Calculated properties

[PBEsol] Al5As2Sb3 (I-4m2, tetragonal): direction-averaged hole mass mh (harmonic mean) = 0.183 m0, VRH shear modulus G = 32.04 GPa, Young's modulus E in the Hill approximation = 81.58 GPa, C11 = 109.2 GPa, C12 = 25.90 GPa
[PET-OMAD-S (machine-learned potential)] VHfTaC3 (P-3m1) (remark: without LO-TO splitting): maximum zone-center phonon frequency (no LO-TO splitting) = 704 cm-1